Calculated properties

Crystal	Space group	Theory	Formation energy per atom [eV/atom]
TaPdTe5	Cmcm	r2SCAN+rVV10	-0.36
cubic OsTcHf$_2$	Fm$\bar{3}$m	r2SCAN	-0.67